DFT results

Within r²SCAN+rVV10, a Pd3S(110)/YScO3(100) stack (remark: this method failed a lab check: work of separation) is found to have a work of separation W_sep of 1.34 J m-2.
Fddd Sc2S3(001) on Pnma GeS(001) was studied in r²SCAN+rVV10, where its work of separation W_sep equals 0.41 J m-2, its shortest nearest-neighbour distance across the interface equals 2.87 Å and its interfacial dipole energy equals 0.06 eV.
Within r²SCAN+rVV10, NiAl(110) bonded to WSi-terminated W5Si3(110) (W5Si3 structure) is found to have a work of separation W_sep of 3.79 J m-2, a work of adhesion Wad (at most 2γ_metal) of 3.79 J m-2, a wetting angle θ of 26 degrees and an interfacial distance of 1.86 Å.
a TiAl3(112)/HfC(100) stack was studied in r²SCAN+rVV10, where its work of separation W_sep equals 2.40 J m-2, its shortest nearest-neighbour distance across the interface equals 2.06 Å and its Φ(TiAl3) − Φ(HfC) equals 0.24 eV.
Within r²SCAN+rVV10, an YCu5(0001)/ZnTe(110) stack (remark: this method failed a lab check: work of separation) is found to have a work of separation W_sep of 1.40 J m-2.
Within r²SCAN+rVV10, P63/mcm Ti5Si3(10-11) on R-3m NaInSe2(01-12) (remark: this method failed a lab check: work of separation) is found to have a work of separation W_sep of 2.22 J m-2.
Within r²SCAN+rVV10, a WP2(111)/TiS2(0001) stack (remark: this method failed a lab check: work of separation) is found to have a work of separation W_sep of 0.97 J m-2.
Within r²SCAN+rVV10, P63/mmc MgMoN2(10-12) on I-42d CdSnP2(100) is found to have a work of separation W_sep of 1.67 J m-2, a shortest nearest-neighbour distance across the interface of 1.67 Å and an interfacial dipole energy of -0.36 eV.